formula, space group, system, theory, remark, result
gas-phase AuCl⁺ production via e⁻ + AuCl(C2H4) → AuCl⁺ + C2H4 + 2e⁻, -, -, PBE0-D3(BJ)//ωB97X-D3(BJ), not checked against measurements, thermochemical threshold at 0 K 12.44 eV
anatase TiO2 supercell of 8 formula units with 1 Y and 1 P substituting for Ti, -, "lowest arrangement found, stress-free, space group Cm", r2SCAN+rVV10, not checked against measurements; the anatase cell is partly reconstructed, maximum O displacement from the ideal position 1.14 Å
"initially bare cubic TaN(100), after replacing 1.3 N per nm² by O", -, 0.77 nm² cell, r2SCAN+rVV10, "a rebuilt layer, which a real surface needn't reach; r2SCAN+rVV10's magnetism here may be an artefact; the starting surface has a lower form", "N_broken (back bonds, per cell) 1"
"cleavage of iodine from surface-bound Al(CH3)I, with Al(CH3) and I both staying adsorbed, on Al3Ti(110) terminated by aluminum", -, -, rev-vdW-DF2, -, aluminum-iodine distance in the activated complex (bond being broken) 3.19 Å; magnitude of the TS imaginary frequency with the slab atoms held fixed 24 cm^-1; net QTAIM charge on the adsorbate in the transition state -0.60 e; ΔZPE‡ (forward) 0.00 eV
zinc selenide (ZnSe), -, "Cl on the Se site, with the pure elements as reservoirs", rev-vdW-DF2 with HSE06 band edges, not checked against measurements, formation energy (E_F = E_g/2) -0.27 eV; favored charge state for the Fermi level at the gap center 1 e
bare NiAl(110), -, "surface Al atom (bonded to 6 Ni and 2 Al, and to Cl of the adsorbate; 0.2 Å above the adsorbate-free surface's top heavy atom; one of 4 alike) beside intact adsorbed MoCl5, coverage 1.08 per nm²", RPBE ΔSCF on r2SCAN+rVV10 geometries, "its lab check passed, but had no case like this; may be in another magnetic state", ΔE_B(Al 2p3/2) relative to the substrate line -0.14 eV
amorphous In-Ga-Zn oxide (In:Ga:Zn = 1:4:1), -, "In atom (bonded to 6 O at 2.10 to 2.34 Å), defect-free, quenched sample 1", HSE06 on r2SCAN geometries, "such values missed their lab check, which had only other elements; a learned potential made the glass", QCC C_Q for In-115 -208 MHz
R-type MoSe2 homobilayer with AbA BcB stacking, -, "under a vertical pressure of 4 GPa, sites lettered from the bottom, anions in capitals", DFT (LDA), not checked against measurements, interlayer separation measured between the facing planes of atoms 2.732 Å; electrostatic potential offset between vacuum plateaus (top minus bottom) -114.6 mV; interlayer shear phonon frequency with the layers treated as rigid 30.3 cm^-1; rigid-layer compressional mode frequency 49.6 cm^-1; E_VB(K) − E_(VB−1)(K) 135 meV; change in average atomic-site electrostatic potential from the bottom layer to the top layer -107.8 mV
carbon-bridged OSG (SiCOH) with bridging CH2:O = 1:3 (model Si32C16O48H32), -, "reaction Si-C + H2 → Si-H + H-C of one molecule with one Si-C bond, at one 1.86 Å bond picked as typical, with the attacked Si bonded to 2 O and 2 C, and the leaving C to 2 H and 2 Si at angles of 107°, 110° and 115° to the bond", r2SCAN+rVV10, the glass is a bond-switching model, ΔZPE of the pre-reaction complex (vs. free molecule + bare glass) 0.08 eV; reaction-energy zero-point correction ΔZPE (free gas and pristine glass as reference) 0.28 eV
amorphous Ga-Zn mixed oxide with a molar Ga-to-Zn ratio of 5:1, -, "Ga atom (neighbours O at 1.88, 1.89, 1.90 and 2.10 Å; nearest metal Ga at 2.74 Å; 1.93 Å from the defect) with the most spin in its sphere at an O vacancy (charge +1; the missing O was bonded to 3 Ga and 1 Zn; nearest metals Ga at 1.6 Å, Ga at 1.9 Å, Zn at 2.6 Å, Ga at 2.8 Å and Ga at 3.6 Å)", LAK on r2SCAN geometries, not checked against measurements; a learned potential made the glass; the isotropic part lacks core polarization; this form is never the stable one in HSE06, ⁶⁹Ga Fermi-contact hyperfine constant 1005 MHz; smallest-magnitude ⁶⁹Ga A-tensor principal value 947 MHz; ⁶⁹Ga hyperfine coupling A_yy (intermediate-magnitude principal value) 948 MHz; principal ⁶⁹Ga hyperfine coupling constant of largest magnitude 1119 MHz
clean α-Al2O3(0001) surface, -, "surface O atom (bonded to 2 Al, and to Si of the adsorbate; 0.3 Å above the adsorbate-free surface's top heavy atom) beside intact adsorbed SiH2(NHtBu)2, coverage 0.73 per nm²", r2SCAN+rVV10, "partly dissociated, with a bond stretched by over 18%; a bond of the surface opens", smallest bond length d(O–Al) 1.85 Å; longest O-Al bond distance 1.96 Å; O–Si(ads) bond length 1.73 Å
silicon carbide (SiC), "P63mc, #186", "[0001](10-10) slip, between atomic planes 1.78 Å apart", DFT-r2SCAN, not checked against measurements, "unstable stacking energy, atoms relaxed only perpendicular to the fault plane 4646 mJ/m²; normalised shear displacement at the peak of the γ-line, out-of-plane relaxation only 0.28; maximum restoring stress, relaxation along the plane normal only 48.54 GPa"
Ga2O3 (amorphous), -, "108 O atoms, defect-free, quenched sample 4", DFT-r2SCAN, not checked against measurements; a learned potential made the glass, atom-to-atom spread (1σ) of the initial-state O 1s shift 0.33 eV; most negative deviation of the initial-state oxygen 1s binding energy from its mean -0.98 eV; max. initial-state O 1s BE shift (vs. the mean of these O atoms) 0.87 eV
α-cristobalite SiO2(101) with single silanols (one OH per surface Si) at 4.9 per nm², -, "reaction O-SiHCl2* + NH3 → O-SiHCl(NH2)* + HCl (co-reactant's ligand exchange; following O-H* + SiHCl3 → O-SiHCl2* + HCl; the grafted Si is bonded to one O of the surface), 1.63 nm² cell", transition-state theory on HSE06-D3(BJ)//r2SCAN+rVV10, r2SCAN+rVV10 missed its lab check on barriers; the products lie above the transition state, "log₁₀ of the first-order rate constant for reaction from the adsorbed state, in s⁻¹, at 300 °C 8.0; log₁₀ of the first-order rate constant for reaction from the adsorbed state, in s⁻¹, at 400 °C 8.6"
polar Pca2₁ HfO2 containing Yb on 6.25% of cation sites together with compensating O-site vacancies on 1.56% of O sites, -, "stress-free, one quasi-random Hf30Yb2O63 cell", r2SCAN+rVV10, -, "mean static dielectric constant at fixed strain 20.8; low-frequency dielectric constant along [100], the long axis, at constant strain 18.5; ε_b at fixed strain (static) 22.1; low-frequency dielectric constant along [001], the polar axis, at constant strain 21.7"
"Pt (111), bare", -, "reaction Ru(chd)(CO)3 → C9H7O3Ru* + H* (by C-H scission; Ru(chd)(CO)3 = tricarbonyl(1,3-cyclohexadiene)ruthenium), 1.07 nm² cell, gas at 10 Pa", transition-state theory on optB88-vdW//r2SCAN+rVV10, r2SCAN+rVV10 missed its lab check on sticking probabilities; its electronic state is in doubt; with estimated vibrations, decadic logarithm of the reaction probability per incident molecule at 250 °C 0.0